DFT results

Calculations on the ligand transfer F* + AlCl2(CH3) → Cl* + AlFCl(CH3), which hands Cl to a top Zr atom (originally bonded to 5 F and 3 O) on F-terminated m-ZrO₂(1̄11) (18.0 F nm⁻²) (surface area of 1.33 nm² per cell) with r²SCAN+rVV10 (remark: this method missed its lab check on barriers; a higher saddle may lie on the way; the barrier may be largely the molecule's release from another site; the starting site has a lower form; the surface is metastable, as it has a lower form) yield an E_a from the adsorbed state of 0.50 eV, a transition-state energy relative to the separated reactants of -0.92 eV and a reverse barrier from the adsorbed products of 0.55 eV.
Calculations on the decomposition of AlI₃* to AlI₂* + I* over Al/Ni-terminated NiAl(110) in the presence of coadsorbed CH₂CHCH₂ (3.2 nm⁻²) (in-plane cell area 0.94 nm²) with harmonic transition-state theory on RPBE//rev-vdW-DF2 (remark: the surface itself rearranges; may be too fast, as any rise to the separated fragments isn't counted) yield a log10(reaction probability per collision from the gas) at 300 °C, site blocking by the layer ignored of -12.2.